crystal  system  method  remark  quadrupole coupling C_Q of ⁶⁷Zn [MHz]
amorphous InGaZnO4 of low density (4.75 g/cm³)  Zn atom (bonded to 5 O; 2.57 Å from the defect) at interstitial H (charge +1; as a hydroxyl; nearest metals In at 2.5 Å, In at 2.5 Å, Zn at 2.6 Å, In at 2.7 Å and In at 2.7 Å)  LAK on r2SCAN geometries  such values missed their lab check; a learned potential made the glass  21.9